Calculated properties

C14H12FNO2 [Pc]
functional: r2SCAN+rVV10
electron mass parallel to the b-axis: 21 m_0
electron effective mass along a direction 4° from [001]: 49 m_0

Cs2SiSe3 [C2/m]
functional: r2SCAN+rVV10
conduction-band effective mass at 19° from [101]: 0.83 m_0
electron mass parallel to the b-axis: 1.6 m_0
conduction-band effective mass at 2° from [10−1]: 3.4 m_0